Calculated properties

r²SCAN+rVV10 predicts that a C atom (in C6H16HfN2; bonded to 3 H and C; one of 2 alike) of the adsorbed product of the step O-H* + O-Hf(NEtMe)3* → (O)2Hf(NEtMe)2* + HNEtMe (earlier: Hf(NEtMe)4 binds at O-H and loses NEtMe as HNEtMe) on hydroxylated α-Al2O3(0001), with 15.3 bridging OH per nm² (coverage 0.73 per nm²) (remark: the product may have lower forms) has a C-H bond length (min) of 1.09 Å, a longest C–H bond length of 1.10 Å, an internuclear distance of the carbon-carbon bond of 1.52 Å and a height above the topmost non-hydrogen atom of the adsorbate-free surface of 3.1 Å.

RPBE + transition-state theory with a kT/h prefactor predicts that a normal Si–Si bond in the vicinity of the Si0.75Ge0.25(001)/SiO2 interface (Si0.75Ge0.25 at the in-plane lattice constant of Si) (1.6 Å into the Si0.75Ge0.25 from interface 1, total charge 0, reaction: Si-Si + H2 → Si-H + H-Si) (remark: one path at one site in one model; the reactants have a lower arrangement; not checked against measurements) has an order of magnitude, log10(k/s⁻¹), of the forward rate with zero-point vibrational energy correction at 125 °C of -4.6 and an order of magnitude, log10(k/s⁻¹), of the forward rate with zero-point vibrational energy correction at 400 °C of 2.8.

r²SCAN-D4/SMD//B3LYP-D4 predicts that the aqueous cleavage of the Si-O bond of Si(OH)2F-OSi(OH)3 (a cluster model of SiO2) by water (helped by acetic acid) (3 extra explicit H2O, [etchant] = 1 M, associative pathway) (remark: this method missed its lab check; the change with temperature is unreliable) has a base-10 logarithm of the per-bond Eyring rate in s⁻¹ at 80 °C and an etchant concentration of 1 mol L⁻¹ of 4.4.

ωB97M-V//ωB97X-D3(BJ) predicts that the gas-phase oxidative addition CoCp(CO) + CH4 → CoH(CH3)Cp(CO) (remark: this method missed its lab check on activation energies) has a H(TS) − H(separated reactants) at 298 K on the singlet (S = 0) surface of 88.0 kJ/mol.

optB88-vdW//r²SCAN+rVV10 gives the reaction Hf(NMe2)4 → C8H23HfN4* + H* (by C-H scission; Hf(NMe2)4 = tetrakis(dimethylamido)hafnium) at a full inhibitor layer of pyridine (bound by pyridine → pyridine*; 2.5 per nm²) on bare Ru(0001) slab (1.57 nm² of surface per supercell) (remark: not checked against measurements; the inhibitors move aside, over an unknown barrier) a reaction energy from the separated reactants to the adsorbed products of -0.29 eV.

ωB97M-V//ωB97X-D3(BJ) predicts that the gas-phase dissociative ionization e⁻ + SnMe3(iPr) → SnMe3 + iPr⁺ + 2 e⁻ (remark: not checked against measurements) has a thermochemical onset at 0 K of 9.89 eV.

r²SCAN predicts that a Zn atom (bonded to 4 O; 3.78 Å from the defect) at an O vacancy holding one H (charge -1; as H on metal; the missing O was bonded to 2 In and 2 Zn; nearest metals Zn at 1.5 Å, In at 2.1 Å, In at 2.2 Å, Zn at 2.4 Å and In at 3.4 Å) in amorphous indium gallium zinc oxide with an atomic ratio of In:Ga:Zn = 2:1:1 (remark: not checked against measurements; a learned potential made the glass; it may ionize in a larger cell; metals trap two of the electrons, and in HSE06 such forms are almost never as stable as charge +1; without the cell's charged background, about 0.2 eV higher per unit of positive charge; with the core hole its sign may differ) has a Zn 1s BE shift (initial state only) vs. mean Zn BE of the defect-free film of 0.41 eV and a Zn 1s binding energy shift in the initial-state approximation, relative to the same atom without the defect of -0.12 eV.

r²SCAN on r²SCAN+rVV10 geometries predicts that an N atom (in C6H18HfN3; bonded to 2 C and Hf; one of 2 alike) of the adsorbed product of the step Hf(NMe2)4 → Hf(NMe2)3* + NMe2* on bare Al(111) (coverage 0.91 per nm²) (remark: the product may have lower forms) has a ground-state q_Bader(N) of -1.29 e and a difference between the highest and lowest initial-state N 1s shifts of like atoms of 0.10 eV.

r²SCAN with half a core hole predicts that an O atom (neighbours Ga at 1.92 Å (which has 6 O), In at 2.10 Å (6 O), In at 2.12 Å (6 O)) in amorphous InGaZnO4 (defect-free, quenched sample 6, 1 eV broadening, energy scale calibrated to ZnO's measured peak) (remark: not checked against measurements; a learned potential made the glass) has a cross section at the 1st of 2 maxima in the O K-edge NEXAFS spectrum of 0.87 Mb and an oxygen K-edge photoabsorption cross section at peak 2 of 2 of 1.11 Mb.

LAK on r²SCAN geometries gives an O atom (bonded to 1 In and 2 Ga; to 2 In and 2 Ga without the defect; 2.98 Å from the defect) at interstitial H (charge -1; as a hydroxyl; nearest metals In at 2.7 Å, In at 2.7 Å, In at 2.7 Å, Ga at 2.8 Å and In at 3.2 Å) in amorphous indium-gallium oxide (3:1 In:Ga) (remark: such values missed their lab check; a learned potential made the glass; metals trap two of the electrons, and in HSE06 such forms are almost never as stable as charge +1; includes a lasting rearrangement of the glass) a NQCC C_Q for ¹⁷O of 3.65 MHz.

r²SCAN+rVV10 predicts that wurtzite Al0.67Sc0.33N containing 16.7 at.% lanthanum relative to total cations ((0001) film, -1% biaxial strain, one Al24Sc16La8N48 SQS, lowest-barrier unconstrained switching path found, 48 f.u.) (remark: not checked against measurements) has an energy barrier for polarization reversal of 36.5 meV per formula unit.

GGA-PBEsol predicts that a 6-atom Au cluster on bare θ-TaN(0001), ending in Ta (lowest form found, unreacted with the surface) (remark: the same calculation in r2SCAN+rVV10 missed its lab check; a larger cell may hold a lower, longer shape) has an Eb = [n E_adatom/slab − E_cluster/slab − (n − 1) E_slab]/n of 0.00 eV, an energy to remove one atom from the cluster as an isolated adatom of 0.01 eV, an energy per metal atom referenced to the bulk phase of the metal of -0.87 eV, a binding energy per atom relative to free atoms (positive = bound) of 4.61 eV, a reaction energy for dissociation into adsorbed fragments of 4 and 2 atoms of 0.06 eV and a reaction energy for dissociation into adsorbed fragments of 3 and 3 atoms of 0.02 eV.